Formula, System, Theory, Kinetic energy of SiH along the surface normal at t = 100.53 fs [eV], Kinetic energy of SiH along the surface normal at t = 124.87 fs [eV], Kinetic energy of SiH along the surface normal at t = 150.03 fs [eV]
"4H-SiC(0001), with one H on each top Si atom", "recoil ejection of SiH from the surface, kick along the outward normal to the group SiH as a whole, which has 3 Si-C bonds to the surface and whose Si lies 1.49 Å below the highest atom, 0.98 nm² cell at 0 K, one trajectory after a recoil of 13.21 eV", r²SCAN molecular dynamics, 0.64, 0.59, 0.57